Simulation summary

DFT (r2SCAN) run on V2Co9Al [P4/mmm, no. 123] finished: Bader partial charge averaged over V sites = 1.08 e, Bader partial charge averaged over Co sites = -0.46 e, Bader partial charge averaged over Al sites = 1.99 e
DFT (r2SCAN) run on Ba8SrPt4 [C2/m, no. 12] finished: V/N = 45.9 Å³/atom
DFT (r2SCAN) run on FeCoGa2 [P4/mmm, no. 123] finished: ωp = 3.16 eV, vF,rms = 3.67 ×10⁵ m/s, figure of merit ρ0λ = 19.2 ×10⁻¹⁶ Ω m²
r2SCAN+rVV10 run on YAuSnSeS2 [Cmcm] finished: yttrium 4d occupation number per atom = 1.7, gold 5d occupation number per atom = 9.5, occupied Au 5d band center relative to the valence band maximum = -4.51 eV, tin 5s occupation number per atom = 1.9, occupied Sn 5s band center relative to the valence band maximum = -6.31 eV, tin 5p occupation number per atom = 1.7
DFT (r2SCAN) run on Ti5Au6Zn [Immm, no. 71] finished: net magnetization = 0.46 μB/atom
DFT (r2SCAN) run on TiNi2Pd3 [Cmmm, no. 65] finished: first-neighbor distance r(Ni–Pd) = 2.62 Å, first-neighbor distance r(Ti–Pd) = 2.66 Å
DFT (r2SCAN) run on Cu2In [Fd-3m, no. 227] finished: Bader partial charge averaged over Cu sites = -0.21 e, Bader partial charge averaged over In sites = 0.41 e
r2SCAN shifted to the HSE06 gap run on AgTe2F11 [Ima2, no. 46] finished: a-axis refractive index at 589 nm = 1.55, index of refraction for b-polarized light (589 nm) = 1.56, refractive index at 589 nm for light polarized along c = 1.51